[PET-OMat-S (machine-learned potential)] VCr5Co4 (#123): Hill shear modulus = 84.31 GPa, modulus of elasticity (Hill average) = 216.6 GPa, C11 = 241.7 GPa, C12 = 118.6 GPa, C13 = 136.0 GPa, C33 = 246.6 GPa
[rev-vdW-DF2] CoV2Se4 (C2/m), +2% uniaxial strain along [100], other dimensions held: mean density of states in a window of roughly ±0.2 eV centred on E_F = 0.796 states/eV per atom
[PET-OMat-S+D3(BJ) (machine-learned potential)] In4B3P7 (#8): heat of formation = -0.04 eV per atom
[MACE-MPA-0 (machine-learned potential)] HfNbO4 (#115): lowest zone-center optical phonon frequency (negative if imaginary) = 60.40 cm-1
[SevenNet-0 (machine-learned potential)] KNaTa2O6 (P4/mmm), +2.4% biaxial strain in the (110) plane: volume = 13.3 Å³/atom
[PET-OMat-S (machine-learned potential)] ScLaCrGa6 (#216): compression modulus = 80 GPa
[PBEsol] RbAgAu6S4 (#8), on the lattice of RbKAu6S4: calculated energy gap = 0.46 eV
[PBE] Ti6GaPb (P-6m2), +3% uniaxial strain along [11-20]: mean density of states in a window of roughly ±0.2 eV centred on E_F = 1.000 states/eV per atom, strain-induced change in total energy = 3.123 meV atom⁻¹, uniaxial normal stress (compression negative) = 1.886 GPa